Computed values

formula & case & method & energy per atom referenced to the Imm2 structure [meV atom⁻¹] \\
\hline
4H-silicon carbide & started as P63mc (form 2) & non-SCC DFTB (tight binding) & -590.5 \\